Calculated properties

| Crystal | Symmetry | System | Theory | Remark | Result |
|---|---|---|---|---|---|
| MgBeHg2Te4 | P3m1 | - | r²SCAN | - | lowest zone-centre optic mode frequency (negative when imaginary) 16.61 cm^-1 |
| Co₂Hf₂Zn | Immm | - | SevenNet-l3i5 (machine-learned potential) | - | lowest zone-centre optic mode frequency (negative when imaginary) 90.79 cm^-1 |
| BiGaO₄ | Cmmm | - | WC | - | lowest zone-centre optic mode frequency (negative when imaginary) 14.40 cm^-1 |
| AgC5N6H3 | P21/c | +1.2% uniaxial strain along [001] | r²SCAN | - | lowest zone-centre optic mode frequency (negative when imaginary) 18.20 cm^-1; one-third of the trace of the high-frequency dielectric tensor 3.536; mean long-wavelength refractive index 1.880 |
| FeNi₂Ta | Amm2 | - | PET-OMat-S (machine-learned potential) | - | lowest zone-centre optic mode frequency (negative when imaginary) 77.09 cm^-1 |
| Fe₄MnPt₃ | Pmmm | - | MACE-MPA-0 (machine-learned potential) | - | lowest zone-centre optic mode frequency (negative when imaginary) 82.54 cm^-1 |
| Fe₂PdRu₉ | P4/mmm | - | PET-OMat-S (machine-learned potential) | - | lowest zone-centre optic mode frequency (negative when imaginary) 98.00 cm^-1 |
| AsAu₂PSr₂ | P-6m2 | - | PBEsol+D3 | - | lowest zone-centre optic mode frequency (negative when imaginary) 44.78 cm^-1 |
| CaPbS₃Zn | Cmcm | - | PET-MAD-S 1.6 (machine-learned potential) | - | lowest zone-centre optic mode frequency (negative when imaginary) -27.97 cm^-1 |
| AgP₂Zr | P4/nmm | - | PBEsol | - | lowest zone-centre optic mode frequency (negative when imaginary) -59.20 cm^-1 |
| CoHgS₂ | R-3m | - | LDA | - | lowest zone-centre optic mode frequency (negative when imaginary) 27.50 cm^-1 |
| BPt₆Zr₂ | Fm-3m | - | HSE06 | - | lowest zone-centre optic mode frequency (negative when imaginary) 31.69 cm^-1 |
| Be₂NiO₆Pd | R3 | - | PET-OMat-S (machine-learned potential) | - | lowest zone-centre optic mode frequency (negative when imaginary) 244.3 cm^-1 |
| AlAuCd₂Te₄ | I-42m | - | r²SCAN | - | lowest zone-centre optic mode frequency (negative when imaginary) 23.52 cm^-1 |
| CaNiSi2 | P63/mmc | - | HSE06 | - | lowest zone-centre optic mode frequency (negative when imaginary) 84.11 cm^-1 |
| Cu₂Se₄Si | I-42m | - | SevenNet-0 (machine-learned potential) | - | lowest zone-centre optic mode frequency (negative when imaginary) 46.04 cm^-1 |
| F₆K₂NaZn | I4/m | - | PET-MAD-S 1.6 (machine-learned potential) | doubtful | lowest zone-centre optic mode frequency (negative when imaginary) 21.02 cm^-1 |
| V4AuAlC2 | P-6m2 | - | PBEsol | - | lowest zone-centre optic mode frequency (negative when imaginary) 86.62 cm^-1 |
| AuCrS₂ | P2/c | - | r²SCAN | not the ground state | lowest zone-centre optic mode frequency (negative when imaginary) 52.79 cm^-1 |
| BGa₄P₅ | I-4m2 | - | PBEsol | - | lowest zone-centre optic mode frequency (negative when imaginary) 79.95 cm^-1 |
| OSb₃Se₃ | P6₃/m | - | SevenNet-0 (machine-learned potential) | - | lowest zone-centre optic mode frequency (negative when imaginary) -57.15 cm^-1 |
| Br₂KTl | R-3m | - | SOGGA11-X | - | lowest zone-centre optic mode frequency (negative when imaginary) 41.49 cm^-1 |
| Nb5IrGa2 | I4/mmm | - | PBEsol | - | lowest zone-centre optic mode frequency (negative when imaginary) 33.60 cm^-1 |
| Y5CoAu4 | P4/mmm | - | PET-OMat-S (machine-learned potential) | - | lowest zone-centre optic mode frequency (negative when imaginary) 29.18 cm^-1 |
| AuRh₇ | Fm-3m | - | GFN1-xTB (tight binding) | - | lowest zone-centre optic mode frequency (negative when imaginary) 107.0 cm^-1 |
| CoNb₄Ni₃Si₄ | Pm | - | MACE-MPA-0 (machine-learned potential) | - | lowest zone-centre optic mode frequency (negative when imaginary) 115.6 cm^-1 |
| Pt4SiGe3 | Pm | - | MACE-MPA-0 (machine-learned potential) | - | lowest zone-centre optic mode frequency (negative when imaginary) 27.32 cm^-1 |
| MgO₄Sn₂Zn | Imm2 | - | SevenNet-l3i5+D3(BJ) (machine-learned potential) | - | lowest zone-centre optic mode frequency (negative when imaginary) 71.72 cm^-1 |
| Fe₂Ni₅Pt₄Ru₂ | Cm | - | PET-OMat-S (machine-learned potential) | - | lowest zone-centre optic mode frequency (negative when imaginary) 84.28 cm^-1 |
| Ba₂GaO₆W | Fm-3m | - | PET-MAD-S 1.6 (machine-learned potential) | - | lowest zone-centre optic mode frequency (negative when imaginary) 145.3 cm^-1 |
| CdHgPb₂Se₄ | I-42m | - | PBEsol | - | lowest zone-centre optic mode frequency (negative when imaginary) 19.63 cm^-1 |
| HfNbTa | P3m1 | - | MACE-MPA-0 (machine-learned potential) | - | lowest zone-centre optic mode frequency (negative when imaginary) 89.60 cm^-1 |